DFT results

HSE06 hybrid DFT run on cubic indium oxide, defect pair of a Sn-for-In substitution and a N-for-O substitution, charge +1, spin 1/2, on the In site with 6 O at a mean 2.18 Å, about C1 symmetry, nucleus: In with 5 O at 2.09 to 2.24 Å and 1 N at 2.51 Å, 2.51 Å from the atom with the most spin (remark: the isotropic part lacks core polarization) finished: Fermi contact hyperfine parameter a of ¹¹⁵In = -209 MHz, anisotropic ¹¹⁵In hyperfine interaction constant b (A∥ = a + 2b) = 12.8 MHz
LAK with a full core hole on r²SCAN geometries run on amorphous indium gallium zinc oxide with an atomic ratio of In:Ga:Zn = 3:1:1, O atom (neighbours In at 2.13 Å (which has 5 O), In at 2.13 Å (6 O), In at 2.14 Å (6 O), In at 2.35 Å (5 O)), pristine, quenched model 8, 1 eV broadening, energies calibrated against the measured ZnO peak (remark: such values missed their lab check; a learned potential made the glass) finished: onset energy of the oxygen K-edge NEXAFS spectrum at the 0.25 Mb level = 531.72 eV, center of gravity of the O K-edge absorption from 528 to 548 eV = 538.16 eV, O K-edge XANES peak energy (peak 1 of 2) = 533.1 eV, absorption peak position E_peak at the O K edge (peak 2 of 2) = 538.5 eV
r²SCAN+rVV10 run on diamond(111), with one H on each top C atom, band of the antisymmetric C-H stretch of CH3 bonded to N (the lower in wavenumber of 2 such; 6 modes per cell) at the reacting site after the step C-H* + Hf(NMe2)4 → C-Hf(NMe2)3* + HNMe2, 0.9 nm² cell (remark: not checked against measurements; the product may have lower forms) finished: infrared band strength per cell for out-of-plane polarisation = 160 km/mol
DFT (PBEsol) run on equiatomic iron-cobalt (space group #221), under uniaxial tension along [111], all other stress components relaxed (remark: past the first instability in PBEsol) finished: true stress in tension at 20% strain = 29.8 GPa, true stress in tension at 22.5% strain = 30.4 GPa, true stress in tension at 25% strain = 30.7 GPa, true stress in tension at 27.5% strain = 30.7 GPa, true stress in tension at 30% strain = 30.6 GPa, true stress in tension at 32.5% strain = 30.3 GPa
rev-vdW-DF2 on r²SCAN+rVV10 geometries run on amorphous ZrSiO4, reaction Si-O + H2 → Si-H + H-O of one molecule with one Si-O bond, at one 1.67 Å bond picked as typical, with the attacked Si bonded to 4 O, and the leaving O to 1 Si and 2 Zr at angles of 126° and 129° to the bond (remark: not checked against measurements; a learned potential made the glass; the search is unsure in glasses with a metal) finished: energy of the pre-reaction complex relative to the gas-phase molecule and the bare glass = 0.22 eV
r2SCAN meta-GGA run on A-type lanthanum oxide, defect pair of a La monovacancy and a Hf-for-La substitution, q = -2, 4-fold coordinated O site, host O–La bond lengths 2.37–2.45 Å (remark: such values missed their lab check) finished: initial-state ΔEB(O 1s) w.r.t. perfect crystal (one atom at r = 3.5 Å from defect center, higher-valued of 2 site types at this r) = 0.14 eV, O 1s binding energy shift relative to defect-free bulk in the initial-state approximation (single atom 3.8 Å from the defect centre) = -0.40 eV, O 1s binding energy shift relative to defect-free bulk in the initial-state approximation (single atom 3.9 Å from the defect centre) = -0.49 eV, O 1s binding energy shift relative to defect-free bulk in the initial-state approximation (single atom 4.0 Å from the defect centre) = 0.03 eV, O 1s binding energy shift relative to defect-free bulk in the initial-state approximation (single atom 4.8 Å from the defect centre) = -0.23 eV, O 1s binding energy shift relative to defect-free bulk in the initial-state approximation (single atom 4.9 Å from the defect centre) = -0.42 eV
r²SCAN ΔSCF on r²SCAN+rVV10 geometries run on (-111)-oriented monoclinic ZrO2 after surface hydroxylation (4.5 × 10¹⁴ OH/cm² in bridging sites), C atom (bonded to 3 H and C; one of 4 alike) of intact adsorbed Hf(NEtMe)4, at a coverage of 0.75/nm² (remark: its lab check passed, but had no case like this; at best metastable, as a reacted form is lower; a bond of the surface opens) finished: EB(C 1s) (adsorbate-free surface E_vac = 0, calibrated to one experimental line) = 289.37 eV
HSE06 hybrid DFT run on tetragonal rutile tin dioxide, diffusion of the Nb_Sn-V_Sn complex, path: the lowest for long-range travel along one line, charge -3 (remark: not checked against measurements) finished: lowest principal value of the elastic dipole difference, saddle point minus orientation-averaged ground state (positive = expansive) = -9.8 eV, intermediate principal value of the saddle-point elastic dipole tensor relative to the orientation-averaged ground state (positive = expansive) = -2.6 eV, largest principal value of the saddle-point elastic dipole tensor relative to the orientationally averaged ground-state dipole tensor (positive for lattice expansion) = 19.5 eV